{"formula": "Cd1 Cl2 Cs2 F2", "sg": "P4/mmm", "xc": "r2SCAN+D3(BJ)", "mean electron mass [electron masses]": 0.48}